| Crystal | Space group | System | Method | Remark | Result |
|---|---|---|---|---|---|
| missing O atom with F added, near the boundary of amorphous La2O3 on amorphous SiO2 | - | 6.1 Å into the a-La2O3 from interface 1 | hybrid DFT (HSE06) | one site in one model; a nearby site is lower; a lower state of another sort isn't counted; a lower structure may be missing; not checked against measurements | binding energy (positive if bound) relative to interstitial F 5.2 Å into the amorphous La2O3 (Fermi level at the VBM of amorphous La2O3) 3.82 eV |
| Pca2_1 HfO2 with 12.5 cat.% Y clustered on adjacent cation sites and compensating V_O on 3.12% of O sites | - | polarization flipped uniformly in a stress-free Hf28Y4O62 cell, Pbcm route with oxygen moving to the other side of the cation planes | r²SCAN+rVV10 | - | volume per cation site (at the transition state) 33.33 Å³; calculated band gap (at the transition state) 3.8 eV |
| CaF2(111) | - | reaction Ca* + 2 F* + SiI4(g) → Ca vacancy + CaFI(g) + SiFI3(g) at a top Ca atom (originally bonded to 7 F), 1.52 nm² cell | ωB97M-V//r²SCAN+rVV10 | r2SCAN+rVV10 missed its lab check on which materials etch | overall reaction energy per atom removed 5.65 eV |
| beta-Si3N4 | P63/m | H_i-H_i, N↑ − N↓ equivalent to 1 μB at q = -1 and 0 μB at q = -2, higher-lying local minimum at q = -2 | DD-r²SCAN | one charge is never the lowest (negative U); the pair isn't bound at some charges | mass-weighted displacement ΔQ between the charge states (-1/-2) 2.53 amu^½ Å; largest displacement of an atom between the charge states (-1/-2) 0.27 Å |
| the reaction IrF6* + Si* → IrF5* + SiF* on Ir(211) precovered with 3.7 Si per nm² | - | 1.09 nm² cell | harmonic transition-state theory on rev-vdW-DF2 | this method missed its lab check on clean surfaces' barriers; it may split as it lands; only an estimate, as no saddle converged; may be too fast, as any rise to the separated fragments isn't counted | log10 of the forward rate constant in s⁻¹ (200 °C, per site at unit coverages) 6.6; log10 of the forward rate constant in s⁻¹ (300 °C, per site at unit coverages) 7.6; log10 of the forward rate constant in s⁻¹ (400 °C, per site at unit coverages) 8.3 |
| adsorbate-free Pt (111) facet | - | Cl atom (in Cl3MoO; bonded to Mo) of the adsorbed product of the step MoOCl4 → MoOCl3* + Cl*, surface concentration Γ = 0.94 nm⁻² | r²SCAN on r²SCAN+rVV10 geometries | the program warned about the relaxation's electronic state; the product may have lower forms; a charge-transfer final state, so the main line may lie higher | Bader charge of Cl (with the core hole, counting its charge) 0.04 e; adsorbate's gain of Bader electrons with the core hole (which overstates the charge transfer) 0.82 |
| bare (111) facet of CuO | - | reaction CuCl2(PMe3)2* + 2 H* (on O) → Cu vacancy holding 2 H + CuCl2(PMe3)2(g) at a top Cu atom (originally bonded to 3 O), 1.39 nm^2 surface supercell | HSE06-D3(BJ)//r²SCAN+rVV10 | not checked against measurements; a state is an ion pair, not a neutral adsorbed molecule; a state may be metastable; an electron also moves, which the equation doesn't show; another spin state is close in energy; r2SCAN+rVV10 distorts this crystal's cell | desorption energy of the etch product 2.20 eV |
| initially bare ZrN(100), after adsorbing 1.2 H per nm² | - | removal of one surface atom as ZrH(g), 0.84 nm² cell | rev-vdW-DF2//r²SCAN+rVV10 | not checked against measurements; an upper bound | removal energy (at the easiest site found, with any ligands taken from the surface) 8.97 eV |
| α-cristobalite SiO2(101) surface with a single-silanol density of 4.9 nm⁻² | - | reaction O-Cu(dmap)* + N2H4 → O-Cu(NHNH2)* + Hdmap (co-reactant's ligand exchange; following O-H* + Cu(dmap)2 → O-Cu(dmap)* + Hdmap; the grafted Cu is bonded to one O and one OH of the surface; dmap = 1-dimethylamino-2-propoxo), periodic surface cell, 1.63 nm² | r²SCAN+rVV10 | the reference surface relaxed to a lower form | Bader charge of the reacting Cu atom at the transition state 0.94 e; Bader charge of the reacting O atom at the transition state -1.22 e; Bader charge of the reacting H atom at the transition state 0.56 e |
| LaCl3(10-10) | - | reaction La(PEt3)2* + 3 Cl* → La vacancy + LaCl3(PEt3)2(g) at a top La atom (originally bonded to 8 Cl), 1.96 nm^2 surface supercell | RPBE//r²SCAN+rVV10 | not checked against measurements; a state may be metastable | desorption energy of the etch product -0.04 eV |
| bare GaN(10-10) | - | ordered monolayer of the thiol C4H10S (R-SH → RS* + H*, R = butyl, H* on a surface anion), 4.06 molecules per nm², 2 per cell | r²SCAN+rVV10 on rev-vdW-DF2 geometries | this kind of calculation missed its lab check; such changes were mostly too negative | change in work function on coating (the step in the vacuum level, with no band bending) -0.82 eV |
| SiO2 on Si0.5Ge0.5(001) strained to Si | - | Si dangling bond (backed by two Si and one Ge, a model of the Pb1 centre) near the interface, 1.0 Å into the Si0.5Ge0.5 from interface 1, total charge 0, reaction: Si• + NH3 → Si-NH2 + H | hybrid DFT (HSE06) | one path at one site in one model; the bonds that change differ from those named; the released atom ends up bonded, not free; not checked against measurements | energy of the initial state relative to the neutral dangling bond alone and NH3 in the gas 0.21 eV; energy of the transition state relative to the neutral dangling bond alone and NH3 in the gas 1.96 eV |
| OOH adsorbed on Ru(0001) precovered with 1.3 hfac per nm² | - | 1.59 nm² cell, hfac: hexafluoroacetylacetonate | r²SCAN+rVV10//rev-vdW-DF2 | the same calculation in rev-vdW-DF2 missed its lab check on clean surfaces | formation energy (against H2O(g) and H2(g)) 2.64 eV |
| t-phase (P42/nmc) ZrO2 containing 6.25 at.% Al on a cation basis and compensating V_O on 1.56% of the O sites, with Al successively filling adjacent cation planes parallel to (001) of the polar phase | - | unstrained Zr30Al2O63 supercell | r²SCAN+rVV10 | - | density 5.927 g/cm³; effective polar phonon frequency 229 cm-1 |
| rutile SnO2 | P42/mnm | Mo on Sn's site, net spin 1 μB at charge +1 and 2 μB at charge 0 | HSE06 + one-dimensional multiphonon theory | other routes probably dominate; such values missed their lab check badly, and real capture can be far faster | direct multiphonon capture cross-section at 300 K (electron capture at charge +1) 5.8e-22 cm²; direct multiphonon capture cross-section at 150 K (electron capture at charge +1) 5.6e-22 cm²; direct multiphonon capture cross-section at 450 K (electron capture at charge +1) 7.6e-22 cm²; direct multiphonon capture coefficient at 300 K (electron capture at charge +1) 1.4e-14 cm³/s; activation energy of the capture cross-section near 300 K (electron capture at charge +1) 0.02 eV |
| perovskite BaTiO3 with 1 Pb for Ba in 8 formula units | - | stress-free, space group R3m, pseudocubic axes a ≤ b ≤ c, single domain at 0 K and fixed strain | DFT-LDA | the same calculation in r2SCAN+rVV10 missed its lab check; the cell is polar, so this may be a frozen ferroelectric's response | lowest principal static permittivity 57.0; middle principal static permittivity 138; highest principal static permittivity 138 |
| HF attack on a Si(GeH3)3-OH cluster representing SiGe with Si–O bond rupture in aqueous medium | - | with 3 extra explicit water molecules and 1 M etchant, via an associative route | PBE0-D3(BJ)/SMD//B3LYP-D4 | this method missed its lab check; the change with temperature is unreliable | log10 of the Eyring rate per bond in s⁻¹ (80 °C, 1 mol/L of etchant) 1.8 |
| zircon (ZrSiO4) | - | W_Zr | hybrid DFT (HSE06) | spin-orbit coupling matters here, and is left out; less sure for a partly filled d or f shell; the carriers may be the host's own; a charge may not be stable; the host's gap may be too narrow | transition level above valence band (0/-1) 5.31 eV; transition level below conduction band (0/-1) 1.14 eV |
| Pb2ZrTiO6 | R3m | interstitial Pd | DFT (r2SCAN) | - | Bader charge of the Pd atom (defect charge +4) 0.92 e; Bader charge of the Pd atom (defect charge +2) 0.75 e; Bader charge of the Pd atom (defect charge +1) 0.42 e; Bader charge of the Pd atom (defect charge 0) 0.04 e |
| polar orthorhombic (Pca21) ZrO2 with Nd on 6.25% of the cation sites and compensating vacancies on 1.56% of the O sites | - | ε = -2% (biaxial), (001) film, Zr30Nd2O63 SQS supercell, uniform P reversal, spacer and polar layers trading places | DFT (r2SCAN) | the same calculation in r2SCAN+rVV10 missed its lab check; real films switch at far lower fields | intrinsic coercive field from the path's steepest slope (forward) 8.6 MV/cm; intrinsic coercive field from the path's steepest slope (backward) 3.2 MV/cm |
| non-polar orthorhombic (Pbcn) HfO2 with La on 6.25% of the cation sites and Ta on 6.25% of the cation sites | - | clamped to the polar phase's (001) plane at -2% biaxial strain, in its own lowest orientation, one quasi-random Hf28La2Ta2O64 cell | r²SCAN+rVV10 | - | effective coordination number of O 2.8; mean bond length of O 2.079 Å |
| an O vacancy with added N near the interface of HfO2/SiO2 on Si(001) | - | 0.1 Å into the amorphous SiO2 from interface 1, the upper (001) face of Si against SiO2 | hybrid DFT (HSE06) | one site in one model | net spin moment (charge state +1) 0.00 μB; length of the N atom's shortest bond, to Si (charge state +1) 1.671 Å; intrinsic atomic orbital (IAO) charge of the N atom (charge state +1) -1.04 e |
| amorphous InZnO_x (In/Zn = 1/3) | - | O atom (bonded to 3 In and 1 Zn at 2.03 to 2.27 Å), quenched structure 5, no defects | DFT (r2SCAN) | such values missed their lab check; a learned potential made the glass | quadrupole coupling C_Q of ¹⁷O 1.63 MHz; field-gradient asymmetry η 0.20 |
| O interstitial in 3:1:1 (In:Ga:Zn) amorphous In-Ga-Zn oxide | - | at a site where it sits at charge 0 as a peroxide ion, one O bonded to In at 2.26, 2.29 and 2.31 Å, the other O to In at 2.27 and 2.28 Å, EF at the CBM, referenced to ½O2 | DD-PBE0 | a learned potential made the glass; not checked against measurements, and a related check on crystals missed; one site in one model; includes a lasting rearrangement of the glass | formation energy (charge -2) -0.62 eV |
| monoclinic HfO2 | P21/c | C_O-Ba_Hf, charge +1, spin 1/2, on the O site with 3 Hf at a mean 2.08 Å, about C1 symmetry, nucleus: Hf with 7 O at 2.01 to 2.25 Å, 3.15 Å from the atom with the most spin | DD-PBE0 on HSE06 geometries | this charge is never the stable one; the isotropic part lacks core polarization | isotropic ¹⁷⁷Hf hyperfine coupling a 33.8 MHz; axial ¹⁷⁷Hf hyperfine coupling b (A∥ = a + 2b) 2.21 MHz |
| WO3 (tungsten oxide) | P21/c | Ru_i | hybrid DFT (HSE06) | - | distance from the Ru atom to its nearest neighbour, O (charge +6) 1.76 Å; distance from the Ru atom to its nearest neighbour, O (charge +5) 1.94 Å; distance from the Ru atom to its nearest neighbour, O (charge +4) 1.93 Å; distance from the Ru atom to its nearest neighbour, O (charge +3) 1.97 Å; distance from the Ru atom to its nearest neighbour, O (charge +2) 2.02 Å; distance from the Ru atom to its nearest neighbour, O (charge +1) 2.03 Å |
| reaction Rh(CH2CHCHCH2)(Cp)* → Rh(CH2CHCHCH2)* + (Cp)* on Rh(111) precovered with 7.6 CO per nm² | - | cell cross-section 1.57 nm^2 | RPBE//rev-vdW-DF2 | an adsorbate's ring lies on the surface, and has nearly left its metal; the reactant is unbound in this method, so this means little; the top lies below the separated reactants or products | activation barrier from the adsorbed reactant -0.04 eV |
| gas-phase reaction WBr5 + CH3OH → W(CH3O)Br4 + HBr | - | - | transition-state theory with Eckart tunneling on ωB97M-V//ωB97X-D3(BJ) | this method missed its lab check on rates; strong spin-orbit coupling is left out | log10 of the rate constant in cm³ molecule⁻¹ s⁻¹ (100 °C, high-pressure limit) -14.3; log10 of the rate constant in cm³ molecule⁻¹ s⁻¹ (200 °C, high-pressure limit) -14.3; log10 of the rate constant in cm³ molecule⁻¹ s⁻¹ (300 °C, high-pressure limit) -14.3; log10 of the rate constant in cm³ molecule⁻¹ s⁻¹ (400 °C, high-pressure limit) -14.3 |
| SiC | P63mc | Cr on Si's site at the Si core of the Frank partial of vacancy type, 4H polytype, Burgers vector 1/4[0001], line along ⟨11-20⟩, fault plane (0001), lowest core structure found, one defect per 12.3 Å of line | DFT (r2SCAN) | - | distance from Cr to its nearest atom (at the core, charge -1) 2.03 Å; Löwdin charge of Cr (at the core, charge -1) 0.98 e; Hirshfeld moment of Cr (at the core, charge -1) 2.73 μB; distance of its best site from the core's centre (charge -1) 1.7 Å; excess Voronoi volume of its best site in the clean core (charge -1) 11.2 % |
| a 4-atom Mn cluster on TiN(111), with a full layer of F in the places of the next N | - | lowest flat-lying form | r²SCAN+rVV10 | the program warned about an electronic state; an idealized termination | shortest Mn-Mn distance within the cluster 2.65 Å; shortest distance to a surface F atom 2.22 Å; net Bader charge on the cluster 1.07 e; net Hirshfeld spin moment on the cluster 8.8 μB; adhesion energy against the free cluster frozen in this shape (positive if bound) 1.47 eV |
| alpha-Al2O3 | - | Au_Al, charge -1, spin 1/2, about C1 symmetry, nucleus: Au with 6 O at 2.05 to 2.42 Å, part of the defect and with the most spin | PBEsol on HSE06 geometries | - | net spin on the atom (in its Voronoi cell) 0.505 electrons |
| [Sn(C2H9N2)(OH)(H2O)3]²⁺ in aqueous solution | - | roughly square pyramidal, singlet, ligand bound by 1 amine N, protonated at amine N; ligand, in any protonation state: ethylenediamine | B3LYP-D4/C-PCM with no outer waters | - | highest harmonic wavenumber 3839 cm-1 |